First-principles data

## double perovskite La2MnNiO6 (P2_1/c, No. 14), V_O (q = 0) (site 1 of 3), 40-atom cell
PBEsol results
total magnetic moment per cell: 20 Bohr magnetons
maximum spin magnetic moment on a single atom: 3.025 Bohr magnetons

## Mg1 Mn1 O8 Se2 (I-4m2, No. 119), Mg_Se (q = 0) (site 2 of 2), 36-atom cell
r²SCAN+rVV10 results
total magnetic moment per cell: 11 Bohr magnetons
maximum spin magnetic moment on a single atom: 4.555 Bohr magnetons

## Ag1 Cl6 Li1 Pb2 (R3, No. 146), V_Cl (q = 0) (site 1 of 2), 40-atom cell
PBEsol results
total magnetic moment per cell: 1 Bohr magnetons
maximum spin magnetic moment on a single atom: 0.134 Bohr magnetons

## Cd1 Hg1 S1 Se1 (Cm, No. 8), As_S (site 1 of 4), 1 in 8
PBEsol results
remark: doubtful
total magnetic moment per cell: 0.333 Bohr magnetons
maximum spin magnetic moment on a single atom: 0.085 Bohr magnetons